First-principles data

[r2SCAN] Mn2Fe3Co2 (space group Cm): magnetization M = 2.7 μB per atom
[r2SCAN] RuTiTaO6 (space group P42nm): magnetization M = 0.1 μB per atom
[BEEF-vdW] TiVS3Se (space group Pm, No. 6): magnetization M = 0.2 μB per atom
[PBEsol] FeCo4Pt6Ni (space group Pmm2, No. 25): magnetization M = 1.1 μB per atom
[HSE06] La2NiAlO6 (space group R-3, No. 148), spins alternating (0001) planes: magnetization M = 0.0 μB per atom
[PBEsol] HfMn2Hg3 (space group P4/mmm, No. 123): magnetization M = 0.0 μB per atom
[PBEsol+SOC] MnNi5Al (space group P4/mmm, No. 123) (remark: not the ground state): magnetization M = 0.0 μB per atom
[PBEsol] FePt3Pd3 (space group Cm), on the lattice of FeCo3Pd3: magnetization M = 0.5 μB per atom
[r2SCAN0] FeS6F2 (space group P-1), spins alternating (010) planes: magnetization M = 0.0 μB per atom
[r2SCAN] CaCoS2O8 (space group C2/m, No. 12), +1% uniaxial strain along [100], other dimensions held: magnetization M = 0.2 μB per atom
[HSE06] HNiOF (space group R3m, No. 160), spins parallel: magnetization M = 0.5 μB per atom
[r2SCAN] Mn2FeGaN (space group P4/mmm, No. 123): magnetization M = 1.8 μB per atom
[PBEsol+SOC] Cr2Ga2SeS5 (space group Cm, No. 8), spins alternating (001) planes: magnetization M = 0.0 μB per atom
[PBEsol] Co5Al2In (space group Cmmm, No. 65): magnetization M = 0.6 μB per atom
[r2SCAN+rVV10] Mn2V3AlS8 (space group R-3m, No. 166): magnetization M = 0.3 μB per atom
[r2SCAN+rVV10] V3S2Te4 (space group P3m1), spins alternating (11-20) planes: magnetization M = 0.0 μB per atom